Simulation summary

According to HSE06, Ra2Bi3SbO12 (C2) (remark: doubtful: it includes the strain energy of another functional's geometry) has an excess enthalpy over a mechanical mixture of P-31m RaBi2O6 and P-31m RaSb2O6 of 2.184 meV atom⁻¹.